Crystal & Symmetry & System & Functional & Remark & Result \\
\hline
YFe15InSi15O48 & P1 & - & r2SCAN+U & the magnetic order is undecided & max. atomic moment 3.49 μB; μ$_{0M}$ 0.05 T; FM stabilisation energy against the most favourable competing order -3 meV per magnetic atom \\
AlSi$_{3}$C$_{3}$N & P3m1 & C-site B (B$_{\mathrm{C}}$) & the study of a defect (r2SCAN, against HSE06's band edges, with one trapped carrier's self-interaction removed) & - & energy of formation of the defect with the Fermi energy at the gap centre, in the growth limit that favours it 1.16 eV \\
Bi$_{8}$In$_{3}$IrTa$_{3}$SbO$_{28}$ & P1 & - & HSE06 & - & ΔE$_{f}$ -1.67 eV atom⁻¹ \\
NiAl$_{6}$TiO$_{12}$ & R-3 & - & HSE06 & - & computed band-gap energy 4.34 eV \\
Gd$_{4}$Cu$_{2}$O & I4/mmm & - & r²SCAN & - & mean atomic volume 22.2 A^3/atom \\
Y$_{6}$Ni$_{3}$Rh$_{3}$Bi$_{4}$Sb$_{2}$ & Pmm2 & - & r²SCAN & - & ΔE$_{f}$ -0.87 eV atom⁻¹ \\
BiMgTeI$_{3}$ & P3m1 & - & r2SCAN+rVV10 & - & shear modulus 10 GPa; Young modulus 26 GPa \\
Hf3Ge & P42/n & (210) surface & r²SCAN & - & electron work function 3.56 eV \\
Na$_{4}$Sn$_{2}$Si$_{3}$O$_{12}$ & R-3c & (01-12) surface plane & r²SCAN & - & IP 5.40 eV \\
hexagonal Al$_{4}$SiC$_{4}$ & - & (20-21) surface plane & r²SCAN & may be polar & specific surface energy 2.07 J/m² \\
CsRb3V4F12 & P63/mmc & - & r2SCAN+U & - & total magnetic moment per atom 0.00 Bohr magnetons per atom \\
Y$_{10}$Rh$_{3}$Pd$_{27}$ & I4 & - & r²SCAN & - & shear modulus 56 GPa; Young modulus 149 GPa \\
TaNiAl & F-43m & - & HSE06 & - & computed E$_{g}$ (direct) 0.21 eV; computed electronic band gap E$_{g}$ with SOC included 0.09 eV \\
GaRuO$_{4}$ & P2$_{1}$/c & - & r2SCAN+rVV10 & - & max. atomic moment 1.40 μB; μ$_{0M}$ 0.00 T; FM stabilisation energy against the most favourable competing order -160 meV per magnetic atom \\
La3As2S & Immm & - & r²SCAN & - & theoretical density 5.84 g/cm3; formation energy with respect to competing phases -4 meV/atom; crystal binding energy relative to isolated atoms 5.48 eV atom⁻¹; density of states at the Fermi level 0.31 per eV per atom \\
KNiP$_{3}$O$_{9}$ & R3 & - & r2SCAN+U+rVV10 & - & shear modulus 38 GPa; Young modulus 87 GPa \\
Co5Cu3Al7Si & R3m & - & r²SCAN & - & shear modulus 84 GPa; Young modulus 214 GPa \\
GaRhSe3 & Pnma & - & r²SCAN & - & total magnetic moment per atom 0.00 Bohr magnetons per atom \\
Zr$_{4}$AlC$_{2}$ & Cmcm & neutral C vacancy (V$_{\mathrm{C}}$) & r²SCAN & - & ΔM$_{tot}$ per vacancy 0.00 μB \\
ZrGe$_{8}$Si$_{3}$Se$_{24}$ & P1 & - & r2SCAN+rVV10 & - & mean atomic volume 27.1 A^3/atom \\
CaSb$_{2}$Te$_{4}$ & R-3m & temperature: 300, doping: 20 & a constant relaxation time in r2SCAN with spin-orbit coupling & - & thermopower at 300 K for electron doping of 10²⁰ cm⁻³ within the constant scattering time approximation -54 μV/K; p-type Seebeck coefficient S (CRTA, p = 10²⁰ cm⁻³, T = 300 K) 81 μV/K \\
NaNbMo$_{3}$Se$_{6}$S$_{2}$ & P6$_{3}$/mmc & - & r2SCAN+rVV10 & - & ΔE$_{f}$ -0.94 eV atom⁻¹ \\
n = 3 Ruddlesden–Popper Sr$_{4}$Ti$_{3}$O$_{10}$ & - & - & HSE06 & - & total magnetic moment per atom 0.00 Bohr magnetons per atom \\
Li$_{4}$TlBiO$_{6}$ & C2 & - & r²SCAN & - & bulk elastic modulus 91 GPa \\